LiSc4Co2 (space group No. 166) by PET-OMat-S (machine-learned potential) => formation energy -0.15 eV per atom
SrAgAs (space group No. 187) by HSE06 => formation energy -0.84 eV per atom
BiSbTe3 (space group No. 12) by rSCAN (remark: doubtful: it includes the strain energy of another functional's geometry) => formation energy 0.01 eV per atom
ordered Sr0.5Ba0.5HfO3 (space group No. 123) by r2SCAN => formation energy -3.74 eV per atom
KCNSe (space group No. 57) by r2SCAN+rVV10 (remark: doubtful: it includes the strain energy of another functional's geometry) => formation energy -0.44 eV per atom
NiPtPd4Au2 (space group No. 139) by HSE06 => formation energy -0.15 eV per atom
TaTiPt10 (space group No. 47) by PBEsol => formation energy -0.58 eV per atom
CaPd2SiP (space group No. 107) by LAK (remark: doubtful: it includes the strain energy of another functional's geometry) => formation energy -0.77 eV per atom
TiZn7 (space group Fm-3m) by SevenNet-0 (machine-learned potential) => formation energy -0.11 eV per atom
Ba2SrY3Ag3Sn3 (space group Imm2) by SevenNet-0 (machine-learned potential) => formation energy -0.45 eV per atom
CoPd2RuGe8 (space group No. 5) by r2SCAN => formation energy -0.12 eV per atom
HfZrCo2Au2Zn2 (space group P-4m2) by r2SCAN (remark: doubtful: it includes the strain energy of another functional's geometry) => formation energy -0.33 eV per atom
SnCd3Se4 (space group P2/c) by HSE06 (remark: doubtful: it includes the strain energy of another functional's geometry) => formation energy -0.56 eV per atom
Nb4VB6 (space group No. 65) by RPA@PBEsol (remark: doubtful: it includes the strain energy of another functional's geometry) => formation energy -0.79 eV per atom
TiTaCo3Cu (space group No. 160) by PET-OMat-S (machine-learned potential) => formation energy -0.17 eV per atom
Hf2TiS4Se2 (space group No. 164) by r2SCAN+D3(BJ) => formation energy -1.70 eV per atom
TiIrCuIn (space group No. 216) by RPA@r2SCAN => formation energy -0.38 eV per atom
FrRb2TaTe4 (space group No. 112), P222 ordering, 33% unlike pairs by r2SCAN => formation energy -0.96 eV per atom
Sr2Cu2TiSe5 (space group No. 12) by r2SCAN => formation energy -1.35 eV per atom
SiSe2 (space group No. 164) by MACE-MPA-0 (machine-learned potential) (remark: doubtful: it includes the strain energy of another functional's geometry) => formation energy -0.30 eV per atom [observed: SiSe2 (phase not stated): formation enthalpy = -177.6 kJ/mol (single crystal, 298.15 K, fluorine combustion calorimetry)]
TiSn2S5Se (space group No. 8) by LDA (remark: doubtful: it includes the strain energy of another functional's geometry) => formation energy -0.75 eV per atom
BiNb2Te3 (space group No. 164) by SCAN+rVV10 => formation energy 0.06 eV per atom
CdZrO3 (space group Pnma) by r2SCAN => formation energy -2.75 eV per atom
Mg4Sc5Ni (space group No. 123) by LDA => formation energy -0.12 eV per atom
MgAg2SnTe3Se (space group Amm2), Cm order with 42% unlike pairs by PBEsol => formation energy -0.29 eV per atom
ScMnPt4 (space group F-43m) by SevenNet-0 (machine-learned potential) => formation energy -0.59 eV per atom
UAsSe (space group No. 139) by PBEsol => formation energy -0.90 eV per atom
La3Pt2N3P2 (space group No. 139) by optB88-vdW (remark: doubtful: it includes the strain energy of another functional's geometry) => formation energy -1.18 eV per atom
Cu2CdGeSe2Te2 (space group C2) by GAM => formation energy -0.18 eV per atom
Pb3Hg2S4Te (space group No. 160) by TM (remark: doubtful: it includes the strain energy of another functional's geometry) => formation energy -0.34 eV per atom
BaSrAgSb (space group No. 216) by AM05 => formation energy -0.75 eV per atom
Mo3Ag4Cu (space group P2/m) by SevenNet-0 (machine-learned potential) => formation energy 0.40 eV per atom